aqueous [Cr(SO<sub>4</sub>)(OH)(H<sub>2</sub>O)<sub>4</sub>] complex, octahedral, quartet, ligand bound by 1 sulfuryl O; ligand, in any protonation state: sulfate by ωB97M-V/SMD//B3LYP-D4 with 12 explicit outer waters -> total intrinsic atomic orbital charge on the outer waters 0.13 e
aqueous [Al(C<sub>2</sub>H<sub>4</sub>NO<sub>2</sub>)<sub>3</sub>] complex, octahedral, singlet, ligand bound by 3 amine N and 3 carboxyl O; ligand, in any protonation state: glycinate by ωB97M-V/SMD//B3LYP-D4 with 12 explicit outer waters -> total intrinsic atomic orbital charge on the outer waters -0.18 e
aqueous [MoO2(C3H2O4)(C3H3O4)(H2O)]⁻, octahedral, singlet, ligand bound by 3 carboxyl O, protonated at carboxyl O; ligand, in any protonation state: malonate by ωB97M-V/SMD//B3LYP-D4 with 12 explicit outer waters -> total intrinsic atomic orbital charge on the outer waters -0.26 e
[Ce(HSO<sub>4</sub>)(H<sub>2</sub>O)<sub>7</sub>]³⁺(aq), dodecahedral, singlet, ligand bound by 1 sulfuryl O, protonated at sulfuryl O; ligand, in any protonation state: sulfate by ωB97M-V/SMD//B3LYP-D4 with 12 explicit outer waters -> total intrinsic atomic orbital charge on the outer waters 1.02 e
aqueous [Pt(C2H6NO)(OH)3(H2O)], octahedral, singlet, ligand bound by 1 alcohol O and 1 amine N; ligand, in any protonation state: ethanolamine by ωB97M-V/SMD//B3LYP-D4 with 12 explicit outer waters -> total intrinsic atomic orbital charge on the outer waters -0.24 e
aqueous [Ni(C2H3O2)3(H2O)3]⁻, octahedral, triplet, ligand bound by 3 carboxyl O; ligand, in any protonation state: acetate by ωB97M-V/SMD//B3LYP-D4 with 12 explicit outer waters -> total intrinsic atomic orbital charge on the outer waters -0.26 e
aqueous [Cu(CH2N5)2(OH)(H2O)2]⁻, square pyramidal, doublet, ligand bound by 2 ring N; ligand, in any protonation state: 5-aminotetrazolate by ωB97M-V/SMD//B3LYP-D4 with 12 explicit outer waters -> total intrinsic atomic orbital charge on the outer waters -0.51 e
[Sn(C<sub>6</sub>H<sub>4</sub>O<sub>2</sub>)<sub>2</sub>]²⁻ anion in water, seesaw, singlet, ligand bound by 4 phenolic O; ligand, in any protonation state: catecholate by ωB97M-V/SMD//B3LYP-D4 with 12 explicit outer waters -> total intrinsic atomic orbital charge on the outer waters -0.58 e
aqueous [LaBr(H2O)7]²⁺, square antiprismatic, singlet by ωB97M-V/SMD//B3LYP-D4 with 12 explicit outer waters (remark: a species often fell apart among outer waters) -> total intrinsic atomic orbital charge on the outer waters 0.50 e
aqueous [Sn(C<sub>6</sub>H<sub>6</sub>O<sub>7</sub>)(H<sub>2</sub>O)<sub>2</sub>] complex, square pyramidal, singlet, ligand bound by 1 alcohol OH and 2 carboxyl O, protonated at carboxyl O and coordinated alcohol O; ligand, in any protonation state: citrate by ωB97M-V/SMD//B3LYP-D4 with 12 explicit outer waters -> total intrinsic atomic orbital charge on the outer waters 0.00 e
aqueous [Bi(C6H5O2)(H2O)7]²⁺, dodecahedral, singlet, ligand bound by 1 phenolic O, protonated at phenolic O; ligand, in any protonation state: catecholate by ωB97M-V/SMD//B3LYP-D4 with 12 explicit outer waters -> total intrinsic atomic orbital charge on the outer waters 0.54 e
aqueous [Ti(C<sub>6</sub>H<sub>6</sub>O<sub>7</sub>)(OH)(H<sub>2</sub>O)<sub>2</sub>] complex, octahedral, doublet, ligand bound by 1 alcohol OH and 2 carboxyl O, protonated at carboxyl O and coordinated alcohol O; ligand, in any protonation state: citrate by ωB97M-V/SMD//B3LYP-D4 with 12 explicit outer waters -> total intrinsic atomic orbital charge on the outer waters 0.06 e
aqueous-phase [Cd(C<sub>4</sub>H<sub>4</sub>O<sub>6</sub>)(OH)(H<sub>2</sub>O)<sub>2</sub>]−, octahedral, singlet, ligand bound by 2 alcohol OH and 1 carboxyl O, protonated at coordinated alcohol O ×2; ligand, in any protonation state: L-tartrate by ωB97M-V/SMD//B3LYP-D4 with 12 explicit outer waters -> total intrinsic atomic orbital charge on the outer waters -0.25 e
[Pt(C<sub>2</sub>O<sub>4</sub>)<sub>2</sub>]²⁻ anion in water, square planar, singlet, ligand bound by 4 carboxyl O; ligand, in any protonation state: oxalate by ωB97M-V/SMD//B3LYP-D4 with 12 explicit outer waters -> total intrinsic atomic orbital charge on the outer waters -0.48 e
[Cd(HSO<sub>4</sub>)(H<sub>2</sub>O)<sub>5</sub>]+ in aqueous media, octahedral, singlet, ligand bound by 1 sulfuryl O, protonated at sulfuryl O; ligand, in any protonation state: sulfate by ωB97M-V/SMD//B3LYP-D4 with 12 explicit outer waters -> total intrinsic atomic orbital charge on the outer waters 0.46 e
aqueous [Rh(C3H2O4)(H2O)4]⁺, octahedral, singlet, ligand bound by 2 carboxyl O; ligand, in any protonation state: malonate by ωB97M-V/SMD//B3LYP-D4 with 12 explicit outer waters -> total intrinsic atomic orbital charge on the outer waters 0.52 e
aqueous-phase [WCl(OH)<sub>4</sub>(H<sub>2</sub>O)]−, octahedral, triplet by ωB97M-V/SMD//B3LYP-D4 with 12 explicit outer waters -> total intrinsic atomic orbital charge on the outer waters -0.22 e
aqueous [Pd(C3H2O4)2]²⁻, square planar, singlet, ligand bound by 4 carboxyl O; ligand, in any protonation state: malonate by ωB97M-V/SMD//B3LYP-D4 with 12 explicit outer waters -> total intrinsic atomic orbital charge on the outer waters -0.62 e
aqueous [VO(HPO<sub>4</sub>)(H<sub>2</sub>O)<sub>4</sub>] complex, octahedral, doublet, ligand bound by 1 phosphoryl O, protonated at phosphoryl O; ligand, in any protonation state: phosphate by ωB97M-V/SMD//B3LYP-D4 with 12 explicit outer waters -> total intrinsic atomic orbital charge on the outer waters 0.20 e
aqueous [Pb(C<sub>2</sub>H<sub>4</sub>NO<sub>2</sub>)(OH)(H<sub>2</sub>O)] complex, seesaw, singlet, ligand bound by 1 amine N and 1 carboxyl O; ligand, in any protonation state: glycinate by ωB97M-V/SMD//B3LYP-D4 with 12 explicit outer waters -> total intrinsic atomic orbital charge on the outer waters -0.22 e
[Ge(C<sub>6</sub>H<sub>5</sub>O)(OH)<sub>5</sub>]²⁻ anion in water, octahedral, singlet, ligand bound by 1 phenolic O; ligand, in any protonation state: phenolate by ωB97M-V/SMD//B3LYP-D4 with 12 explicit outer waters -> total intrinsic atomic orbital charge on the outer waters -0.77 e
aqueous [Ru(C<sub>5</sub>H<sub>7</sub>O<sub>2</sub>)(OH)(H<sub>2</sub>O)<sub>3</sub>] complex, octahedral, singlet, ligand bound by 2 carbonyl O; ligand, in any protonation state: acetylacetonate by ωB97M-V/SMD//B3LYP-D4 with 12 explicit outer waters -> total intrinsic atomic orbital charge on the outer waters -0.13 e